Calculated properties

formula & symmetry & theory & result \\
\hline
hexagonal Sn$_{2}$Pt$_{4}$YCa & P$\bar{6}$m2 & DFT-r2SCAN & d$_{NN}$(Pt–Sn) 2.70 angstrom; d$_{NN}$(Y–Pt) 2.99 angstrom; d$_{NN}$(Ca–Pt) 3.04 angstrom \\
trigonal Pt$_{2}$CeBaAs$_{2}$ & P$\bar{3}$m1 & DFT-r2SCAN & E$_{f}$ -1.30 eV atom⁻¹ \\
orthorhombic Ga$_{9}$Co$_{3}$Ho$_{2}$ & Cmcm & DFT-r2SCAN & plasma energy 2.93 eV; root-mean-square Fermi velocity 3.81 ×10⁵ m/s; λ × ρ$_{0}$ 23.4 ×10⁻¹⁶ Ω m²; min. plasma freq. 2.24 eV; max. plasma freq. 3.28 eV; product of bulk resistivity and mean free path (ρ$_{0λ}$) along the optimal axis 19.0 ×10⁻¹⁶ Ω m² \\
MoNi4Pd3 & I4/mmm & DFT-r2SCAN & interband contribution to ε$_{2}$ at 3 eV 14; interband contribution to ε$_{2}$ at 5 eV 5.8 \\
orthorhombic GaAuPt & Imm2 & DFT-r2SCAN & L* value 80; color coordinate a* 0.00; yellowness (b*) 1; chroma (C*$_{ab}$) 1 \\
orthorhombic Al$_{2}$CuSr & Cmcm & DFT-r2SCAN & DOS at the Fermi level 0.40 per eV per atom \\
Y2ThSi4 & Immm & DFT-r2SCAN & interband contribution to ε$_{2}$ at 0.5 eV 37; interband contribution to ε$_{2}$ at 0.75 eV 39; interband contribution to ε$_{2}$ at 1 eV 34; interband contribution to ε$_{2}$ at 1.25 eV 35; interband contribution to ε$_{2}$ at 1.5 eV 30; interband contribution to ε$_{2}$ at 2 eV 17 \\
Ca6Zn5In & Cmmm & DFT-r2SCAN & Zn 3d orbital occupancy per atom 10; occupied Zn 3d band centre relative to E$_{F}$ -7.17 eV; In 5s orbital occupancy per atom 1.7; occupied In 5s band centre relative to E$_{F}$ -5.23 eV; In 5p orbital occupancy per atom 3.6; occupied In 5p band centre relative to E$_{F}$ -1.32 eV \\